We ran LDA on HgZn$_2$SSe$_2$ [#119] (remark: doubtful: the gap is so narrow that the bands may be inverted) and found that its electron band mass is 0.03 m0.
We ran r2SCAN+D3(BJ) on Ag$_2$SnTe$_3$ [#36] (remark: doubtful: the gap is so narrow that the bands may be inverted) and found that its electron band mass is 0.05 m0.
We ran PBEsol+D3 on a sheet of LaH$_2$I [#164] (2 layers thick) and found that its electron band mass is 1.09 m0.
We ran LDA on ordered CdSe$_{0.8}$Te$_{0.2}$ [#82] and found that its electron band mass is 0.03 m0.
We ran r2SCAN on InAl$_4$P$_2$As$_3$ [#44] and found that its electron band mass is 0.38 m0.
When Ag$_2$CdI$_4$ [#121] is calculated with HSE06, the electron band mass is 0.28 m0.
When CsCuCdSe$_2$ [#67] is calculated with r2SCAN+rVV10, the electron band mass is 0.29 m0.
When InAl$_2$As$_3$ [#31] is calculated with PBEsol+D3, the electron band mass is 0.07 m0.
We ran r2SCAN on Cd$_2$GeTe$_4$ [#121] and found that its electron band mass is 0.75 m0.
We ran PBEsol on Ga4PAs2Sb [I-4] and found that its electron band mass is 0.03 m0.
We ran PBEsol on Zr$_4$Pt$_4$SnGeSi$_2$ [#6] and found that its electron band mass is 1.04 m0.
We ran r2SCAN on Sc$_3$BiSe$_4$S$_2$ [#11] and found that its electron band mass is 1.40 m0.
When Mg$_2$CdHgSe$_4$ [#156] is calculated with r2SCAN, the electron band mass is 0.12 m0.
When Cu$_6$V$_2$S$_4$TeSe$_3$ [#8] is calculated with PBEsol (remark: doubtful), the electron band mass is 1.46 m0.
When RhTeBr [#11] is calculated with HSE12s, the electron band mass is 0.26 m0.
We ran PBEsol on sperrylite (PtAs$_2$) (remark: doubtful: the gap is so narrow that the bands may be inverted) and found that its electron band mass is 0.12 m0.